DFT results

| Formula | System | Method | Remark | Result |
|---|---|---|---|---|
| Ca-substituted Ruddlesden-Popper Sr2TiO4 (2 Ca on Sr sites per 4 f.u.) | lowest arrangement found, stress-free, space group Cm, the ideal Ruddlesden-Popper cell's axes a ≤ b, single domain at 0 K and fixed strain | PBEsol | the same calculation in r2SCAN+rVV10 missed its lab check; its symmetry isn't settled | ΔD/(ε0 ΔE) along b between E = ±1 MV/cm 90.8; polarization change ΔP along b under a field of 1 MV/cm applied in the stiffer sense 7.06 μC/cm²; ESD at 1 MV/cm along b (stiffer bias polarity) 3.33 J/cm³; field-induced polarization at 1 MV/cm along b in the softer sense 8.85 μC/cm²; stored energy density ∫E dP from 0 to 1 MV/cm along b, on the softer side of the P–E curve 3.39 J/cm³ |
| rutile TiO2 | (101) film at -2% biaxial strain, space group P21/c, the ideal rutile cell's axes, single domain at 0 K and fixed strain | r²SCAN+rVV10 with PBEsol's Born charges and ε∞ | this method missed its lab check; undoped rutile TiO2 comes out much too soft | out-of-plane dielectric constant between fields of ±1 MV/cm 240; out-of-plane induced polarization at 1 MV/cm 21.19 μC/cm²; electrostatic energy density stored at 1 MV/cm along the film normal 9.60 J/cm³ |